DFT results

formula; symmetry; case; functional; remark; result
Li₃UO₄; I4/mmm, tetragonal; +3% uniaxial strain parallel to [100]; GGA-PBEsol; -; net spin moment 0.12 μB/atom
Li₂CaO₂; P-3m1, trigonal; -; GGA-PBEsol; -; cell volume per atom 10.4 Å³ per atom
PtPd3Mn4; I4/mmm; -2.4% uniaxial strain along [100]; r²SCAN; -; cell volume per atom 14.7 Å³ per atom
Sr₂SI₂; R-3m, rhombohedral; -; vdW-DF-cx; -; compression modulus 19 GPa
TiSiC2; Pmn21; -; r²SCAN; -; electron effective mass m* 0.55 m₀
MnSn4; Fmmm; -; optB86b-vdW; doubtful: it includes the strain energy of another functional's geometry; ΔE_f 0.04 eV per atom
Ta₂Ir; I4/mmm, tetragonal; -; AM05; -; ΔE_f -0.30 eV per atom
SrScAgTe₃; Cmcm, orthorhombic; -; evGW@r2SCAN; -; computed VBM–CBM gap 1.87 eV